{"compound": "MgSr2TeO6", "space_group": "P4/mmm", "system": "P4/mmm order with 67% unlike pairs", "method": "r2SCAN meta-GGA", "energy relative to the Fm-3m ordering [meV per atom]": 139.0}
{"compound": "ordered Sn0.125Ge0.875Se", "space_group": "Cm", "system": "uniaxial strain ε = +1% along [100]", "method": "rev-vdW-DF2", "E_strained − E_unstrained [meV per atom]": 0.104, "longitudinal stress in uniaxial tension (+) or compression (−) [GPa]": 0.214}
{"compound": "AlTaCo6", "space_group": "P4/mmm", "method": "SevenNet-l3i5 (machine-learned potential)", "bulk modulus K [GPa]": 203}
{"compound": "Co3Ni4Cu", "space_group": "P3m1", "system": "-2% isotropic strain within the (10-10) plane", "method": "DFT (PBEsol)", "lattice constant c [Å]": 15.77, "D_calc [g/cm3]": 9.610, "average nearest-neighbour interatomic distance [Å]": 2.399, "shortest Cu–X distance (X in the first shell) [Å]": 2.407, "first-shell Cu bond distance (max.) [Å]": 2.487, "strain component in the direction normal to (10-10) [%]": 1.681}
{"compound": "MgCdZnO3", "space_group": "Cm", "system": "sheared by +1.5% between the [010] and [001] axes", "method": "SevenNet-l3i5 (machine-learned potential)", "lowest optical phonon frequency at Γ (imaginary shown as negative) [1/cm]": 88.27}
{"compound": "B2 ScAl", "space_group": "Pm-3m", "system": "-1% isotropic strain within the (001) plane", "method": "PW91", "average DOS within approximately ±0.2 eV of the Fermi level [states/eV per atom]": 0.405, "avg. Fermi velocity vF [10⁵ m/s]": 4.430}
{"compound": "FeS (iron(II) sulfide)", "space_group": "P4/nmm", "expt.": "FeS (phase not stated): formation enthalpy = -95.06 kJ/mol (298 K)", "method": "DFT-LDA", "remark": "doubtful: it includes the strain energy of another functional's geometry", "formation energy per atom [eV per atom]": -0.79}
{"compound": "InAl2AsSb2", "space_group": "Cm", "method": "GW (G0W0 from PBE)", "calculated minimum direct energy gap [eV]": 1.172}
{"compound": "Ni", "space_group": "Fm-3m", "expt.": "bulk modulus = 186 GPa (fcc)", "method": "DFT (PBEsol)", "bulk modulus K [GPa]": 228}
{"compound": "BaFe4Sn2", "space_group": "I4/mcm", "method": "DFT (PBE)", "largest local magnetic moment (spin contribution) [μB]": 2.420}
{"compound": "MoS2 (molybdenum disulfide)", "system": "atomically thin sheet, +1.5% in-plane uniaxial strain perpendicular to the shortest lattice vector", "method": "HSE06 hybrid DFT", "calculated electronic band gap [eV]": 2.03}
{"compound": "ordered Hf0.25Zr0.75O2", "space_group": "Pmm2", "method": "SCAN", "remark": "doubtful: it includes the strain energy of another functional's geometry", "formation energy per atom [eV per atom]": -3.83}
{"compound": "ordered Mg0.5Cd0.5S", "space_group": "R3m", "method": "PET-MAD-S 1.6 (machine-learned potential)", "volume [A^3/atom]": 24.0}
{"compound": "Pb2ZrNbO6", "space_group": "P4/mmm", "method": "SevenNet-l3i5 (machine-learned potential)", "volume [A^3/atom]": 14.4}
{"compound": "MnFePtCo5", "space_group": "Pmmm", "system": "uniaxial strain ε = +2% along [010]", "method": "DFT (PBE)", "volume [A^3/atom]": 12.0}
{"compound": "tetragonal dimanganese antimonide", "space_group": "P4/nmm", "expt.": "saturation moment per atom = 0.624 μB (Cu2Sb (C38) type, extrapolated to 0 K, magnetization)", "method": "DFT (PBE)", "remark": "not the ground state", "magnetic moment [μB/atom]": 1.81}